Calculated properties

Task: estimate the PBEsol result for SnHfPb2O6 [#225].
Answer: enthalpy of formation -2.00 eV/atom

Task: estimate the HSE06 result for CdCa2PSb [#36] (uniaxially strained by -1% along [100]).
Answer: calculated direct band gap 1.367 eV

Task: estimate the PET-OMAD-S (machine-learned potential) result for Sc2Se3 [Fddd].
Answer: volume 23.2 A^3/atom

Task: estimate the PET-MAD-S 1.6 (machine-learned potential) result for W5TaTi2 [#131].
Answer: min. optical phonon freq. at Γ (imag. as negative) 113.9 cm-1

Task: estimate the optB88-vdW result for Ce2N2Cl5 [Cmmm] (at 3 GPa) (remark: doubtful: the run may have ended in a false, metastable or unconverged electronic or spin state).
Answer: volume 25.0 A^3/atom

As measured, PdSi (Pnma) has a formation enthalpy of -57.8 kJ/mol, or -0.3 eV/atom.
Task: estimate the r²SCAN result for PdSi [#221].
Answer: enthalpy of formation -0.18 eV/atom

Q: What does r²SCAN give for Nb2V9 [#12] (P = 3 GPa)?
A: The volume is 14.0 A^3/atom.

Task: estimate the r²SCAN result for MgHf4N2Se [#187].
Answer: volume 16.2 A^3/atom

In experiments on S (Fddd), the band gap is 2.65 eV (direct).
Q: What does GW (G0W0@r²SCAN) give for S [#20]?
A: The calculated VBM–CBM gap is 2.96 eV.

Q: What does MACE-MPA-0 (machine-learned potential) give for GdCsTe2 [#194]?
A: The isotropic shear modulus μ (Hill approximation) is 14.77 GPa, the VRH Young's modulus is 37.14 GPa, the elastic tensor component C11 is 41.26 GPa, the elastic tensor component C12 is 14.20 GPa, the elastic tensor component C13 is 16.99 GPa and the elastic tensor component C33 is 53.51 GPa.

Q: What does HSE06 give for Mg4SiGeO8 [#216] (+1.5% biaxial (001) strain at constant perpendicular cell length) (remark: doubtful: two programs disagree under PBEsol)?
A: The strain energy is 5.412 meV/atom.

Task: estimate the LDA result for GaSe [#225].
Answer: density of states N(E) averaged over approximately EF ± 0.2 eV 0.416 states/eV per atom and average Fermi velocity 9.868 10⁵ m/s

Q: What does LDA give for Sn4AuAgLa2 [#38] (remark: doubtful: it includes the strain energy of another functional's geometry)?
A: The enthalpy of formation is -0.55 eV/atom.

Q: What does MACE-MPA-0 (machine-learned potential) give for Pd2Rh4Sc2B [#139]?
A: The compression modulus is 174 GPa.

Task: estimate the N12 result for Cd3MgO4 [#65] (P2/m-type ordering).
Answer: volume 12.1 A^3/atom

Q: What does r²SCAN give for Pt4ScLa3 [#123] (using the Ca3ScPt4 cell parameters) (remark: doubtful)?
A: The density of states N(E) averaged over approximately EF ± 0.2 eV is 0.653 states/eV per atom.

Q: What does PBEsol give for CoRu4Mo3 [#35]?
A: The volume is 13.7 A^3/atom.

Task: estimate the PET-MAD-S 1.6 (machine-learned potential) result for CdSnSTe [P4/mmm] (remark: without LO-TO splitting).
Answer: maximum zone-center phonon frequency (no LO-TO splitting) 163 cm-1

Q: What does HSE06 give for Al4Co2RhRu [#139]?
A: The volume is 12.2 A^3/atom.

Task: estimate the CHGNet 0.3.0 (machine-learned potential) result for delta-Al3Pd2 (uniaxially strained by -2% along [1-100]).
Answer: volume 16.2 A^3/atom

Q: What does MACE-MPA-0 (machine-learned potential) give for Al4CuCo3 [#123] (uniaxial [100] strain of +2.4%, laterally clamped)?
A: The strain energy is 5.181 meV/atom and the stress along the uniaxial loading direction (positive for tension) is 5.559 GPa.

Task: estimate the MS-B86bl result for tetragonal YSi2.
Answer: density of states N(E) averaged over approximately EF ± 0.4 eV 0.412 states/eV per atom

Task: estimate the PET-OMat-S (machine-learned potential) result for Pt3NiZr4Ge4 [#6].
Answer: enthalpy of formation -0.94 eV/atom

Q: What does MACE-MPA-0 (machine-learned potential) give for GaCdSiN3 [#9]?
A: The min. optical phonon freq. at Γ (imag. as negative) is 106.3 cm-1.